| formula | space group | theory | remark | excess enthalpy over a mechanical mixture of P-3 K2TeO3 and P-3 Na2TeO3 [meV/atom] |
|---|---|---|---|---|
| NaKTeO3 | No. 143 | HSE06 | doubtful: it includes the strain energy of another functional's geometry | 19.68 |